First-principles data

* A-site-ordered perovskite YCu3Mn4O12: r2SCAN+U magnetic moment at the Cu site -0.67 Bohr magnetons, magnetic moment at the Mn site 2.87 Bohr magnetons, magnetic moment at the O site -0.09 Bohr magnetons
* CaZnPI (R-3m): r2SCAN+rVV10 electron effective mass in the ab plane 0.14 m₀
* CoSb2O6 (P-31m): r2SCAN+U shifted to the HSE06 gap n⊥c (λ = 589 nm) 2.04, refractive index for 589 nm light polarised parallel to the c-axis 1.96
* CeEuCuTeSe2 (Cmcm): r2SCAN+rVV10 minimum Cu–Se interatomic distance 2.45 Å, minimum Cu–Te interatomic distance 2.64 Å, minimum Ce–Se interatomic distance 2.97 Å, minimum Eu–Se interatomic distance 3.09 Å
* C8H8Cl2O6 (P21/c): r2SCAN+rVV10 shear modulus of elasticity 10.7 GPa, tensile modulus 26.8 GPa, Poisson's ratio ν 0.26, theoretical density 1.83 g/cm³, bulk modulus of elasticity 15.6 GPa, universal anisotropy factor AU 3.4
* Li4Ga3Si3O12Br sodalite: HSE06 calculated band gap Eg 5.61 eV
* Sn2VI6 (C2/m): r2SCAN+U+rVV10 occupied I 5p band center relative to the valence band maximum -2.82 eV
* Sc6As2P3Te (C2/m): r2SCAN arsenic electric field gradient (Vzz) 0.21 ×10²¹ V/m², arsenic electric field gradient (EFG) asymmetry parameter 0.10, magnitude of CQ(As) 1.54 MHz, As NQR frequency ν_NQR (highest line) 0.772 MHz, tellurium electric field gradient (Vzz) 1.80 ×10²¹ V/m², tellurium electric field gradient (EFG) asymmetry parameter 0.34